{"compound": "Ca4Te3Se", "space_group": "Pm-3m", "method": "mBJ", "m_e* [mₑ]": 0.40}
{"compound": "LiFeCl4", "space_group": "Cmmm", "method": "PBE", "remark": "not the ground state", "formation energy per atom [eV per atom]": -1.06}
{"compound": "Ag₃O₄Sb", "space_group": "P4̄3n", "method": "PBEsol", "cell volume per atom [Å^3/atom]": 15.1}
{"compound": "antiperovskite ClNa₃O", "system": "+1% biaxial strain in the (111) plane", "method": "LDA", "hole eff. mass (directional harmonic avg.) [mₑ]": 1.658, "strain energy per atom [meV atom⁻¹]": 0.777, "average in-plane stress (σ_xx + σ_yy)/2 (tensile > 0) [GPa]": 0.728}
{"compound": "CoCuTi₂", "space_group": "P4/mmm", "system": "-2% biaxial strain in the (100) plane", "method": "EAM (force field)", "strain energy per atom [meV atom⁻¹]": 0.965, "average in-plane stress (σ_xx + σ_yy)/2 (tensile > 0) [GPa]": -0.449}
{"compound": "C₂VZr", "space_group": "R3̄m", "system": "-3.6% uniaxial strain along [11-20]", "method": "LDA", "near-Fermi-level density of states (DOS, window half-width ≈ 0.2 eV) [states/eV per atom]": 0.409, "Fermi velocity averaged over the Fermi surface [10⁵ m/s]": 4.239, "strain energy per atom [meV atom⁻¹]": 20.33, "tension-positive uniaxial stress [GPa]": -17.40}
{"compound": "Al₁₃Os₄", "space_group": "C2/m", "system": "+0.75% uniaxial strain along [100]", "method": "PET-OMat-S (machine-learned potential)", "strain energy per atom [meV atom⁻¹]": 0.521, "tension-positive uniaxial stress [GPa]": 1.413}
{"compound": "Hg₅STe₄", "space_group": "R3m", "method": "LDA", "formation energy per atom [eV per atom]": -0.14}